| crystal | case | theory | remark | result |
|---|---|---|---|---|
| CH2NH on tetragonal WSi2(112) with Si termination | - | detailed balance with unit sticking on RPBE//rev-vdW-DF2 | the same calculation in rev-vdW-DF2 missed its lab check on binding energies | log10 of the desorption rate constant in s⁻¹ (200 °C) 5.6; log10 of the desorption rate constant in s⁻¹ (300 °C) 7.6; log10 of the desorption rate constant in s⁻¹ (400 °C) 9.1 |
| monoclinic (P21/c) Hf0.5Zr0.5O2 with Ge on 6.25% of the cation sites | stress-free, one quasi-random Hf15Zr15Ge2O64 cell | r²SCAN+rVV10 | - | monoclinic angle 98.8 degrees; volume per cation site 34.50 Å³ |